C17H12F4O in P-1 was studied in r2SCAN+rVV10, where its CBM effective mass equals 13.00 m_e.
Au10Pd2Sr in Fmmm was studied in DFT-r2SCAN, where its ω_p equals 4.79 eV, its Fermi-surface rms average of v_F equals 7.46 ×10⁵ m/s, its ρ_0λ product equals 17.0 ×10⁻¹⁶ Ω m², its minimum plasma energy ħω_p equals 4.15 eV, its largest principal plasma frequency equals 5.17 eV and its ρ_0λ along the best axis equals 15.1 ×10⁻¹⁶ Ω m².
Within DFT-r2SCAN, Sc4Co3Zn in P4/mmm is found to have an ω_p of 4.53 eV, a Fermi-surface rms average of v_F of 4.79 ×10⁵ m/s, a ρ_0λ product of 12.8 ×10⁻¹⁶ Ω m², a minimum plasma energy ħω_p of 4.51 eV, a largest principal plasma frequency of 4.54 eV and a ρ_0λ along the best axis of 12.7 ×10⁻¹⁶ Ω m².
Within DFT-r2SCAN, K2NaO8 in P-1 is found to have an energy above hull (E_hull) of 0.0 meV atom⁻¹, a cohesive energy E_c of 3.07 eV per atom and a D_calc of 2.24 g/cc.
NiAs-type AsMn was studied in DFT-r2SCAN, where its main component V_zz of the EFG tensor at Mn equals -2.62 ×10²¹ V/m², its asymmetry parameter of the electric field gradient at Mn equals 0.02, its Mn quadrupolar coupling constant C_Q (absolute value) equals 20.9 MHz, its highest-frequency Mn NQR line equals 6.28 MHz, its main component V_zz of the EFG tensor at As equals 1.65 ×10²¹ V/m² and its asymmetry parameter of the electric field gradient at As equals 0.09.
Within DFT-r2SCAN, Al2NaO6P in C2/c is found to have an energy offset between the first and second valence bands of 0.14 eV.
FeMo3 in Cmmm was studied in DFT-r2SCAN, where its main component V_zz of the EFG tensor at Fe equals -1.47 ×10²¹ V/m² and its asymmetry parameter of the electric field gradient at Fe equals 0.77.
KNaTe in Pnma was studied in DFT-HSE06, where its calculated lowest direct bandgap equals 2.89 eV, its calculated band gap including spin-orbit coupling equals 2.67 eV and its calculated E_g^dir (with SOC) equals 2.67 eV.
Within DFT-HSE06, SbTeTi in Immm is found to have a calculated band gap including spin-orbit coupling of 0.00 eV.
Within r2SCAN+U+rVV10, I3OW in P4_2/mnm is found to have a m*_h,∥c of 0.31 m_e.
C13H11Cl2CuN3OS in P-1 was studied in r2SCAN+rVV10, where its m_h* (∥ a) equals 2.4 m_e and its effective mass of holes at 7° to the c-axis equals 32 m_e.
AlLa3Zn2 in P-3m1 was studied in DFT-r2SCAN, where its ω_p equals 3.00 eV, its Fermi-surface rms average of v_F equals 2.98 ×10⁵ m/s, its ρ_0λ product equals 19.4 ×10⁻¹⁶ Ω m², its minimum plasma energy ħω_p equals 2.95 eV, its largest principal plasma frequency equals 3.03 eV and its ρ_0λ along the best axis equals 18.6 ×10⁻¹⁶ Ω m².
ClHg2In in Cmcm was studied in r2SCAN+rVV10, where its ε_2^inter(0.5 eV) equals 10, its ε_2^inter(0.75 eV) equals 1.9, its ε_2^inter(1 eV) equals 0.76, its ε_2^inter(1.25 eV) equals 0.38, its ε_2^inter(1.5 eV) equals 0.66 and its ε_2^inter(2 eV) equals 22.
Within r2SCAN+rVV10, Br4Cl2Np in P-1 is found to have a net spin moment of 0.00 μB per atom.
Within r2SCAN+rVV10, Tl3LaSm2S6 in C2/m is found to have an atomic volume of 27.5 Å3/atom.
Within DFT-r2SCAN, Rh4Zr3 in R-3 is found to have a formation energy from the elements of -0.88 eV per atom.